Computed values

## monoclinic HfO$_{2}$ (P2$_{1}$/c), pair made of F on the O site and Nb on the Hf site, charge +1, spin 1/2, on the O site with 3 Hf at a mean 2.08 Å, about C1 symmetry, nucleus: Nb with 6 O at 1.99 to 2.21 Å and 1 F at 2.22 Å, part of the defect and with the most spin
DD-PBE0 on HSE06 geometries results
remark: not checked against measurements
eQV_zz/h of the ⁹³Nb nucleus: 97.9 MHz